First-principles data

When the polar Pca2₁ phase of Hf$_{0.5}$Zr$_{0.5}$O$_{2}$ with 18.8 cat.% Eu and compensating vacancies on 4.69% of O sites (stress-free, one quasi-random Hf13Zr13Eu6O61 cell) is calculated with r2SCAN+rVV10 (remark: the polar phase is strongly distorted; a more distorted form of the stress-free polar phase is lower), the Born effective charge Z* of Eu (average) is 4.04 e, the Born effective charge Z* of Hf (average) is 5.15 e, the Born effective charge Z* of Zr (average) is 5.24 e and the Born effective charge Z* of O (average) is -2.61 e.